Computed values

At the HSE06 level, a single oxygen vacancy near the interface between (100)-oriented orthorhombic Hf<sub>0.5</sub>Zr<sub>0.5</sub>O<sub>2</sub> and the amorphous Al<sub>2</sub>O<sub>3</sub> beneath it (depth 2.1 Å into o-Hf<sub>0.5</sub>Zr<sub>0.5</sub>O<sub>2</sub> measured from interface 2, 1 Hf + 2 Zr coordination) (remark: one site in one model; a metastable level; this method missed its lab check) shows a (-1/-2) charge transition level above the VBM of amorphous Al<sub>2</sub>O<sub>3</sub> of 4.53 eV and a thermodynamic transition level (-1/-2), energy below the conduction band minimum of amorphous Al<sub>2</sub>O<sub>3</sub> of 0.91 eV.

At the r²SCAN level, Lu at the Hf position complexed with Lu at the Hf position in baddeleyite-type HfO<sub>2</sub> (net spin moment: 1 μB for charge -1, 0 μB for charge -2, metastable defect configuration for charge -2) (remark: one charge is never the lowest (negative U); the pair isn't bound at some charges; the host also self-traps holes; such energies were too low in their lab check) shows an E<sub>opt</sub> (vertical), hole photoionization to the valence band from charge -1 of 0.94 eV.

According to rev-vdW-DF2, the band of the bend of OH bonded to Si (mixed with the Si-O stretch of OH bonded to Si; the higher in wavenumber of 2 such; one mode per cell) at the reacting site before the step O-H* + O-HfBr3* → (O)2HfBr2* + HBr (earlier: HfBr4 binds at O-H and loses Br as HBr) on OH-terminated amorphous SiO<sub>2</sub> (4.1 OH nm⁻²) (in-plane cell area of 1.5 nm²) (remark: not checked against measurements; one small patch, and a learned potential made the glass) has a surface-normal component of the infrared intensity per cell of 3.7 km/mol.

At the transition-state theory on HSE06-D3(BJ)//r²SCAN+rVV10 with a ωB97M-V cluster correction level, the etch step (*Ge)(*GeH)GeF2 → the surface without it + GeF2(g) (GeF2 leaving; once the site has reacted with 1 HF) on H-covered Ge(110) with one adatom bound to each topmost Ge (simulation cell of 1.36 nm²) (remark: r2SCAN+rVV10 missed its lab check on barriers) shows a common logarithm of the barrier-crossing rate coefficient in s⁻¹ at 25 °C of -15.0, a common logarithm of the barrier-crossing rate coefficient in s⁻¹ at 250 °C of -2.5 and a common logarithm of the barrier-crossing rate coefficient in s⁻¹ at 600 °C of 4.2.

At the r²SCAN+rVV10 level, the reaction NH3(g) → NH2* + H* (dissociative adsorption; NH2 goes to the Sc atom and H to the N atom) at two bonded surface atoms (bare Sc and bare N) on adsorbate-free GaN(10-10) (A = 1.32 nm² per surface cell) shows a N-Sc bond length of the newly formed bond in the product of 2.00 Å and a H-N bond length of the newly formed bond in the product of 1.02 Å.

According to r²SCAN, W (space group Pm-3n) (A15 structure, in shear on (001) along [010], other stresses relaxed) has a minimum phonon frequency over q-points commensurate with a small supercell at a shear strain of 24.5% (excluding acoustic modes at Γ, imaginary given as negative) of 0.47 THz.

At the RPBE on r²SCAN geometries level, Bi_Ta in a-Ru<sub>37</sub>Ta<sub>37</sub>N<sub>26</sub> (site-averaged) (remark: not checked against measurements; a learned potential made the glass; some hops differ from the host atom's; only 2 sites gave a value; sites were chosen for an easy hop of the host's atom) shows a solute–vacancy binding energy for an adjacent Ta vacancy (positive = attraction) of 0.40 eV and a vacancy-hop activation energy relative to Ta self-diffusion (migration barrier difference minus binding energy) of -1.25 eV.

According to r²SCAN+rVV10, layered hexagonal ZnO doped with 25 cat% Be, held flat (wz (0001) in-plane lattice, ε<sub>∥</sub> = 0%, 1 SQS, Zn<sub>36</sub>Be<sub>12</sub>O<sub>48</sub>) (remark: not checked against measurements) has a total energy difference with respect to the wurtzite-phase film of 235.4 meV per formula unit.

At the HSE06 level, Hf at the Al position in AlN (charge -1, spin 1, about Cs symmetry, nucleus: Al with 4 N at 1.84 to 1.91 Å, 5.25 Å from the atom with the most spin) (remark: the ground state is unsure; the isotropic part lacks core polarization) shows a smallest-magnitude principal value of the ²⁷Al hyperfine tensor of 31.0 MHz, an intermediate-magnitude principal component of A(²⁷Al) of 31.4 MHz and an aluminum-27 A-tensor principal value with the largest magnitude of 35.6 MHz.

At the r²SCAN molecular dynamics level, the B recoil in BN (space group F-43m) ([0.34 0.92 -1] knock-on in a 184-atom cell at 0 K, 4-fold coordinated by N, launched 49° from the vector to a bonded neighbour, initial line of flight passing 0.6 Å from the B atom 2.5 Å ahead) (remark: not checked against measurements) shows a displacement threshold energy E<sub>d</sub> for creating a stable defect of any kind of 70.8 eV and a threshold displacement energy for Frenkel pair formation (not necessarily involving the struck atom) of 70.8 eV.

According to binary-encounter-Bethe (BEB) theory on G0W0 levels//ωB97X-D3(BJ), gaseous Ge(CH2tBu)Cl3 (name: trichloro(neopentyl)germane) (remark: not checked against measurements) has a total cross section for ionization by electron impact at 100 eV of 26.3 Å², a total cross section for ionization by electron impact at 200 eV of 20.3 Å², a total cross section for ionization by electron impact at 500 eV of 11.7 Å² and a total cross section for ionization by electron impact at 1000 eV of 7.01 Å².

According to r²SCAN, C at an interstitial site in InAl<sub>3</sub>P<sub>4</sub> (space group P-43m) (atomically ordered alloy) has a distance between C and its nearest neighbor P in the +2 charge state of 1.76 Å, a distance between C and its nearest neighbor P in the +1 charge state of 1.79 Å, a distance between C and its nearest neighbor P in the 0 charge state of 1.77 Å and a distance between C and its nearest neighbor P in the -1 charge state of 1.77 Å.

According to r²SCAN+rVV10//rev-vdW-DF2, the reaction Ir(EtCp)(cod)* + O* → Ir(cod)* + cyclo[C(CH2CH3)(O)CHCHCHCH]* on Ir(211) (cod: 1,5-cyclooctadiene) (remark: this method puts whole depositions too far uphill; an adsorbate's ring lies on the surface, and has nearly left its metal) has an energy of reaction with all species adsorbed separately of -0.71 eV.

At the optB86b-vdW on r²SCAN geometries level, Sb solute in TiSi<sub>2</sub> (space group Cmcm) (chemical potentials bounded by the elemental phases or spontaneous vacancy formation, competing compounds not considered) (remark: the same calculation in r2SCAN missed its lab check) shows an activation energy for Si-vacancy-mediated diffusion at equilibrium under Ti-rich conditions, referenced to the most stable site of 0.33 eV and an equilibrium E<sub>a</sub> for Si-vacancy-assisted diffusion from the ground-state site, Si-rich of 1.18 eV.

According to HSE06 on r²SCAN+rVV10 geometries, the (11-20) 180° domain wall in wurtzite Al<sub>0.833</sub>Mg<sub>0.083</sub>Hf<sub>0.083</sub>N (armchair inversion domain boundary, single random configuration of 240 sites) (remark: not checked against measurements) has a domain wall energy per unit area of 255 mJ/m² and a mean areal energy barrier for flat-wall motion over one step of 230 mJ/m².

At the HSE06 level, Tc at the Si position in 4H-SiC (4H polytype, charge +1, spin 1, on the quasi-cubic site of Si, about C3v symmetry, nucleus: C with 3 Si at 1.89 to 1.91 Å and 1 Tc at 1.97 Å, 1.97 Å from the atom with the most spin, mean of 3 alike) shows an isotropic ¹³C hyperfine coupling constant of -12.5 MHz, an anisotropic ¹³C HFC A<sub>aniso</sub> (A∥ = A<sub>iso</sub> + 2A_aniso) of -1.27 MHz, a net unpaired spin inside the atomic Voronoi polyhedron of 0.025 electrons, a PAW-sphere s spin population of the atom of -0.004 electrons and a p-orbital spin population in the atom's PAW sphere of -0.007 electrons.

According to HISS, F on O's site in amorphous In-Ga-Zn oxide (In:Ga:Zn = 10:1:1) (at an O site originally bonded to Ga at 1.86 Å, In at 2.18 Å, In at 2.24 Å, In at 2.28 Å) (remark: a learned potential made the glass; not checked against measurements; one site in one model; includes a lasting rearrangement of the glass) has a Fermi level, counted upwards from the conduction band minimum, at which the ion takes two electrons and parts into a neutral O vacancy and a distant ion (charge +1) of 0.38 eV.

At the r²SCAN level, an O vacancy with added H near the interface of amorphous La2O3 on amorphous SiO2 (6.1 Å into the amorphous La2O3 from interface 1) (remark: one site in one model; a metastable level in HSE06; the passivant doesn't stay bonded at the defect; includes a wider rearrangement of the stack; its depth differs with its charge; the same calculation in HSE06 missed its lab check) shows a (+2/+1) charge transition level above the VBM of amorphous La<sub>2</sub>O<sub>3</sub> of 1.66 eV.

At the LDA level, an antiparallel bilayer of MgI2 sliding from AbC AcB to AbC BaC stacking (sites lettered from the bottom, anions in capitals) (remark: not checked against measurements) shows a lattice const. (fixed to the 1L value) of 4.072 Å, a shift in the vacuum electrostatic potential step, Δ(V<sub>above</sub> − V<sub>below</sub>) of -16.0 mV, a switchable 2D polarisation (half the magnitude of the change in vertical dipole per unit area) of 0.071 pC/m, an interlayer sliding barrier of 14.48 meV per unit cell, an area-normalised energy barrier to interlayer sliding of 1.008 meV/Å^2 and a critical shear stress for interlayer sliding of 221 MPa.

At the harmonic transition-state theory on r²SCAN+rVV10//rev-vdW-DF2 level, the reaction SiCl3OH* → SiCl3* + OH* on Mo/Si-terminated tetragonal MoSi2(110) (remark: the same calculation in rev-vdW-DF2 missed its lab check on barriers) shows a base-10 logarithm of the forward reaction rate constant in s⁻¹ at 200 °C of 2.4, a base-10 logarithm of the forward reaction rate constant in s⁻¹ at 300 °C of 4.1, a base-10 logarithm of the forward reaction rate constant in s⁻¹ at 400 °C of 5.3, a log10 of the reverse reaction rate per site in s⁻¹ at unit coverages and 300 °C of 6.5 and a base-10 logarithm of the reactive sticking coefficient at 300 °C of -0.1.

According to ωB97M-V/SMD//B3LYP-D4 with no outer waters, aqueous [Fe(C5H7O2)(OH)(H2O)2] (distorted trigonal bipyramidal, quintet, ligand bound by 2 carbonyl O; ligand, in any protonation state: acetylacetonate) has a lowest Wiberg bond order from Fe to the ligand's carbonyl O of 0.19, a highest Wiberg bond order from Fe to the ligand's carbonyl O of 0.23, a Wiberg index W_Fe–OH of 0.38, a lowest Fe–OH2 Wiberg bond index of 0.11 and a greatest Fe–O<sub>w</sub> Wiberg index among the water ligands of 0.15.

At the r²SCAN on HSE06 geometries level, Al at the Zr position complexed with Ta at the Zr position in monoclinic ZrO<sub>2</sub> (charge +1, spin 1/2, about C1 symmetry, nucleus: O with 1 Al at 1.85 Å and 2 Zr at 2.05 to 2.17 Å, 2.67 Å from the atom with the most spin) (remark: a lower, rearranged state exists; in a test radical the isotropic part was over 25% off the all-electron value) shows an isotropic ¹⁷O hyperfine constant A<sub>iso</sub> of -10.6 MHz and an anisotropic part b of the ¹⁷O hyperfine interaction (A∥ = a<sub>iso</sub> + 2b) of -9.79 MHz.

At the PBEsol on r²SCAN+rVV10 geometries level, a free-standing (111) slab of polar orthorhombic (Pca21) Hf<sub>0.5</sub>Zr<sub>0.5</sub>O<sub>2</sub> with 6 cation layers (polar axis c, Hf and Zr in alternate planes, with 1 × (OH⁻ added on the positive face and H⁺ added on the negative face), doped with 1 Ti for Hf per 45 Å² cell, dopants in the outermost cation layer at the polarization's positive face) (remark: the same calculation in r2SCAN+rVV10 missed its lab check) shows a segregation energy relative to the slab center (negative = favorable) of -0.354 eV per Ti.

At the HSE06-D3//r²SCAN+rVV10 level, Ta(NtBu)(NEt2)3 adsorbed on Si(111), with one Cl on each top Si atom (coverage 0.65 per nm², intact) (remark: not checked against measurements; the gap nearly closes, so it's sensitive to the cell and method) shows an E<sub>ads</sub> (negative for stable adsorption) of -0.87 eV.